{"formula": "hydrogenated amorphous SiCN with 21 atomic percent hydrogen (simulated as Si46N32C26H28)", "case": "one He atom, at one cell's lowest site, centred 2.52 Å from the nearest atom of the undisturbed glass, closest contact He to H 2.52 Å", "xc": "r2SCAN+rVV10", "remark": "not checked against measurements; the glass is a bond-switching model", "solution energy (from the free gas, negative if bound) [eV]": -0.02, "zero-point correction to the solution energy [eV]": 0.02}
{"formula": "Al1 N2 Ti1", "sg": "I41/amd", "case": "Sn_Al, an ordered alloy", "xc": "optB86b-vdW on r2SCAN geometries", "remark": "not checked against measurements", "solution energy (against bulk Sn and bulk Al) [eV]": 5.58}
{"formula": "copper dialuminide", "sg": "I4/mcm", "case": "boron trapped by the aluminum vacancy, B next to 4 Al and 4 Cu, including the vacancy's formation, B taken from B2H6 with release of H2, removed Al referred to the pure element", "xc": "r2SCAN", "remark": "not checked against measurements", "solution energy (without zero-point energy) [eV]": 2.04, "solution energy (with zero-point energy) [eV]": 1.67}
{"formula": "amorphous HfSiO4", "case": "one Kr atom, at one cell's lowest site, centred 3.24 Å from the nearest atom of the undisturbed glass, closest contact Kr to O 3.31 Å", "xc": "PBE0-D3(BJ) on r2SCAN+rVV10 geometries", "remark": "not checked against measurements; a learned potential made the glass", "solution energy (from the free gas, negative if bound) [eV]": -0.38}
{"formula": "tungsten silicide", "sg": "I4/mmm", "case": "Ta_Si", "xc": "optB86b-vdW on r2SCAN geometries", "remark": "not checked against measurements; may not be converged with the cell's size", "solution energy (against bulk Ta and bulk Si) [eV]": 2.47}
{"formula": "Mo3Si", "sg": "Pm-3n", "case": "interstitial O, most stable site, O taken from H2O with release of H2", "xc": "r2SCAN+rVV10 on rescaled r2SCAN geometries", "remark": "not checked against measurements", "solution energy (without zero-point energy) [eV]": 3.00, "solution energy (with zero-point energy from r2SCAN) [eV]": 2.80}
{"formula": "Cu atom dissolved interstitially in amorphous Ge2As3Se5", "case": "charge -1, Fermi level at mid-gap, mean over cells' lowest sites", "xc": "r2SCAN+rVV10 on r2SCAN geometries", "remark": "not checked against measurements; a learned potential made the glass; the guest binds to a flaw of the glass in some cells; the glass settled further in some cells", "solution energy (against bulk Cu) [eV]": 0.46, "solution energy (against a free Cu atom) [eV]": -3.67}
{"formula": "Si42C10O64 model of amorphous silicon oxycarbide containing 9 at.% carbon and no hydrogen", "case": "one NH3 molecule, at one cell's lowest site, centred 2.29 Å from the nearest atom of the undisturbed glass, closest contact N to Si 1.96 Å", "xc": "PBE0-D3(BJ) on r2SCAN+rVV10 geometries", "remark": "not checked against measurements; the glass is a bond-switching model; for the intact gas, which may also react with the glass", "solution energy (from the free gas, negative if bound) [eV]": -1.33}
{"formula": "Si3N4 with an amorphous structure", "case": "one Ar atom, at one cell's lowest site, centred 2.55 Å from the nearest atom of the undisturbed glass, closest contact Ar to N 2.68 Å", "xc": "rev-vdW-DF2 on r2SCAN+rVV10 geometries", "remark": "not checked against measurements; a learned potential made the glass", "solution energy (from the free gas, negative if bound) [eV]": 1.21}
{"formula": "OSG (SiCOH) with two methyl groups per three Si atoms (modeled as Si27C18O45H54)", "case": "one N2 molecule, at one cell's lowest site, centred 2.66 Å from the nearest atom of the undisturbed glass, closest contact N to H 2.67 Å", "xc": "rev-vdW-DF2 on r2SCAN+rVV10 geometries", "remark": "not checked against measurements; the glass is a bond-switching model", "solution energy (from the free gas, negative if bound) [eV]": -0.14}
{"formula": "nickel monosilicide", "sg": "Pnma", "case": "B_i, most stable site, B next to 4 Si and 6 Ni, B taken from α-rhombohedral B", "xc": "r2SCAN+rVV10 on rescaled r2SCAN geometries", "remark": "not checked against measurements", "solution energy (without zero-point energy) [eV]": 2.13}
{"formula": "scandium trialuminide", "sg": "Pm-3m", "case": "F_i, most stable site, F taken from HF with release of H2", "xc": "RPBE on rescaled r2SCAN geometries", "remark": "not checked against measurements", "solution energy (without zero-point energy) [eV]": 1.08, "solution energy (with zero-point energy from r2SCAN) [eV]": 1.03}